When monoclinic HgWO₃F₂ (P2₁/m, no. 11) is calculated with r2SCAN, the density of states effective mass for electrons is 2.2 m_0, the N_C (300 K) is 8.4e+19 cm^-3, the energy separation between the two lowest conduction bands is 0.03 eV, the hole effective mass is 4.1 m_0, the density-of-states mass m_d* for holes is 5.0 m_0 and the effective valence band density of states (300 K) is 2.8e+20 cm^-3.
When 15R-ZnS is calculated with r2SCAN, the density of states effective mass for electrons is 0.20 m_0, the N_C (300 K) is 2.2e+18 cm^-3, the energy separation between the two lowest conduction bands is 0.94 eV, the hole effective mass is 1.1 m_0, the density-of-states mass m_d* for holes is 1.8 m_0 and the effective valence band density of states (300 K) is 6.1e+19 cm^-3. Experiment gives ZnS (phase not stated) a hole mass of 0.58 m_e (300 K, zincblende and wurtzite not distinguished).
When KCoC4O4 (C2/c) is calculated with r2SCAN, the density of states effective mass for electrons is 9.4 m_0, the N_C (300 K) is 7.2e+20 cm^-3, the energy separation between the two lowest conduction bands is 0.00 eV, the hole effective mass is 21 m_0, the density-of-states mass m_d* for holes is 16 m_0 and the effective valence band density of states (300 K) is 1.6e+21 cm^-3.
We ran r2SCAN+rVV10 on monoclinic KCaPS₄ (P2₁/m, no. 11) and found that its density of states effective mass for electrons is 0.94 m_0, its N_C (300 K) is 2.3e+19 cm^-3, its energy separation between the two lowest conduction bands is 0.20 eV, its hole effective mass is 1.4 m_0, its density-of-states mass m_d* for holes is 3.3 m_0 and its effective valence band density of states (300 K) is 1.5e+20 cm^-3.
When RbTbTe4 (P4/nbm) is calculated with r2SCAN+rVV10, the density of states effective mass for electrons is 2.5 m_0, the N_C (300 K) is 9.9e+19 cm^-3, the energy separation between the two lowest conduction bands is 0.20 eV, the hole effective mass is 0.39 m_0, the density-of-states mass m_d* for holes is 0.89 m_0 and the effective valence band density of states (300 K) is 2.1e+19 cm^-3.
We ran r2SCAN+rVV10 on monoclinic K₅H₃Cl₂ (C2/m, no. 12) and found that its density of states effective mass for electrons is 0.84 m_0, its N_C (300 K) is 1.9e+19 cm^-3, its energy separation between the two lowest conduction bands is 0.81 eV, its hole effective mass is 6.3 m_0, its density-of-states mass m_d* for holes is 10 m_0 and its effective valence band density of states (300 K) is 8e+20 cm^-3.
When orthorhombic RbNa₂LiF₄ (Cmcm, no. 63) is calculated with r2SCAN, the density of states effective mass for electrons is 0.57 m_0, the N_C (300 K) is 1.1e+19 cm^-3, the energy separation between the two lowest conduction bands is 1.09 eV, the hole effective mass is 14 m_0, the density-of-states mass m_d* for holes is 21 m_0 and the effective valence band density of states (300 K) is 2.4e+21 cm^-3.
When triclinic C₁₈H₈B₂N₄O₄ (P1̄, no. 2) is calculated with r2SCAN+rVV10, the density of states effective mass for electrons is 4.2 m_0, the N_C (300 K) is 2.1e+20 cm^-3, the energy separation between the two lowest conduction bands is 2.78 eV, the hole effective mass is 1.2 m_0, the density-of-states mass m_d* for holes is 3.4 m_0 and the effective valence band density of states (300 K) is 1.6e+20 cm^-3.
When RbDyO2 (R-3m) is calculated with r2SCAN, the density of states effective mass for electrons is 1.3 m_0, the N_C (300 K) is 3.7e+19 cm^-3, the energy separation between the two lowest conduction bands is 2.53 eV, the hole effective mass is 2.1 m_0, the density-of-states mass m_d* for holes is 6.7 m_0 and the effective valence band density of states (300 K) is 4.4e+20 cm^-3.
We ran r2SCAN+U on trigonal Cs₂U(PO₄)₂ (P3̄m1, no. 164) and found that its density of states effective mass for electrons is 11 m_0, its N_C (300 K) is 8.7e+20 cm^-3, its energy distance to the next-lowest conduction band with the same spin orientation is 0.01 eV, its E_CBM(opposite spin) − E_CBM is 0.76 eV, its hole effective mass is 9.7 m_0 and its density-of-states mass m_d* for holes is 5.1 m_0.
When HgS2O6F2 (P-3) is calculated with r2SCAN+rVV10, the density of states effective mass for electrons is 1.0 m_0, the N_C (300 K) is 2.6e+19 cm^-3, the energy separation between the two lowest conduction bands is 3.81 eV, the hole effective mass is 3.0 m_0, the density-of-states mass m_d* for holes is 12 m_0 and the effective valence band density of states (300 K) is 1.1e+21 cm^-3.
When monoclinic V₂CoRhGe₂ (Pm, no. 6) is calculated with r2SCAN, the density of states effective mass for electrons is 1.0 m_0, the N_C (300 K) is 2.5e+19 cm^-3, the energy separation between the two lowest conduction bands is 0.00 eV, the hole effective mass is 2.1 m_0, the density-of-states mass m_d* for holes is 2.8 m_0 and the effective valence band density of states (300 K) is 1.2e+20 cm^-3.
We ran r2SCAN on rhombohedral Cs₂Tl₃AgF₁₂ (R3̄m, no. 166) and found that its density of states effective mass for electrons is 0.64 m_0, its N_C (300 K) is 1.3e+19 cm^-3, its energy separation between the two lowest conduction bands is 2.37 eV, its density-of-states mass m_d* for holes is 25 m_0, its effective valence band density of states (300 K) is 3.1e+21 cm^-3 and its E(VB) − E(VB−1) is 0.00 eV.
When monoclinic YZnB₅O₁₀ (P2₁/c, no. 14) is calculated with r2SCAN, the density of states effective mass for electrons is 0.72 m_0, the N_C (300 K) is 1.5e+19 cm^-3, the energy separation between the two lowest conduction bands is 0.72 eV, the hole effective mass is 9.2 m_0, the density-of-states mass m_d* for holes is 15 m_0 and the effective valence band density of states (300 K) is 1.4e+21 cm^-3.
When Tl3AsSe4 (Pnma) is calculated with r2SCAN+rVV10, the density of states effective mass for electrons is 2.0 m_0, the N_C (300 K) is 7.3e+19 cm^-3, the energy separation between the two lowest conduction bands is 0.00 eV, the hole effective mass is 0.67 m_0, the density-of-states mass m_d* for holes is 1.2 m_0 and the effective valence band density of states (300 K) is 3.1e+19 cm^-3.
We ran r2SCAN+U on tetragonal NiAlTeO₆ (P4₂nm, no. 102) and found that its density of states effective mass for electrons is 7.6 m_0, its N_C (300 K) is 5.3e+20 cm^-3, its energy distance to the next-lowest conduction band with the same spin orientation is 0.00 eV, its hole effective mass is 2.0 m_0, its density-of-states mass m_d* for holes is 2.7 m_0 and its effective valence band density of states (300 K) is 1.1e+20 cm^-3.